(110)-oriented rutile germanium(IV) oxide surface, d_slab = 6.3 Å by r2SCAN → mean distance to the nearest neighbour 1.813 Å, distance between the film's outermost nuclei 5.835 Å, shortest distance between two atoms 1.777 Å
Pt₂S₂SeTe in Pm, As at the Te position (AsTe), x_As = 25% by PBE → density of states within about 0.4 eV of the Fermi level 0.208 states/eV per atom
(100)-oriented HfTa₂O₆ surface in I4/mmm, d_slab = 3.5 Å by PBEsol → mean distance to the nearest neighbour 1.975 Å, distance between the film's outermost nuclei 2.169 Å, shortest distance between two atoms 1.970 Å
LiAgS in P4₂/mmc by PBEsol+D3 → volume 17.1 Å³/atom
ZrTiO₄ (zirconium titanate) in P2/c, (010)-oriented surface, d_slab = 11.0 Å by vdW-DF-cx → electron affinity 3.12 eV
6H-CdI2 in P-3m1, sheet, 2 layers by PBE+D3(BJ) → mean distance to the nearest neighbour 2.999 Å, height between the outermost atoms 10.33 Å, mean spacing of the layers 6.861 Å
La3Sc in Imm2, (100) surface, 3.6 Å film by r2SCAN+D3(BJ)-ATM (remark: doubtful: it includes the strain energy of another functional's geometry) → surface energy 0.98 J/m2
PdNiGeSi in Pmn2₁ by revTPSS (remark: doubtful: it includes the strain energy of another functional's geometry) → formation energy -0.47 eV/atom
ZrCu₂Cd in Fm-3m, Au at the Cu position (AuCu), on 1 of 16 sublattice sites by PET-MAD-S 1.6 (machine-learned potential) → substitution energy -0.43 eV
ScInN₂, thin (11-20)-oriented layer, thickness ≈ 7 Å, Y substituted for the outermost Sc by PBEsol → mean distance to the nearest neighbour 2.099 Å, height between the outermost atoms 5.666 Å, distance from a replaced site to the nearest atom of the rest of the film 2.162 Å
(010)-oriented HfNiGeSi surface in P2₁/m, d_slab = 5.5 Å by PBEsol → work function 4.46 eV
(010)-oriented In₂AlN₃ surface in Imm2, d_slab = 20.3 Å by PET-OMat-S (machine-learned potential) → surface energy 1.48 J/m2